Crystal & Symmetry & Functional & Formation energy [eV per atom] \\
\hline
potassium gold iodide K5AuI4 & No. 139 & PET-MAD-S 1.6+D3(BJ) (machine-learned potential) & -1.57 \\
ordered Mg0.25Cd0.75Te & No. 121 & PET-OMAD-S (machine-learned potential) & -0.49 \\
Rh2BaGeP & No. 107 & optB88-vdW & -0.90 \\
ordered Hg0.5Cd0.5Se & No. 26 & r2SCAN meta-GGA & -0.50 \\
strontium calcium fluoride SrCa2F6 & No. 162 & DFT-LDA & -4.08 \\
lanthanum zirconium palladium antimonide LaZrPd2Sb2 & No. 164 & HSE06 hybrid DFT & -1.16 \\
Eu-Ag-Bi compound EuAgBi & No. 186 & HSE06 hybrid DFT & -0.73 \\
Au-Cu-In-Sn compound AuCu4InSn2 & No. 25 & PET-OMAD-S (machine-learned potential) & 0.03 \\
lanthanum gallium oxide La3GaO & No. 123 & HSE06 hybrid DFT & -1.34 \\
hafnium titanium tin oxide HfTiSnO6 & No. 149 & SevenNet-l3i5 (machine-learned potential) & -2.65 \\
LaPdGeN & P4/nmm & DFT (PBEsol) & -1.00 \\
BaMgSiSn2 & No. 119 & r2SCAN meta-GGA & -0.30 \\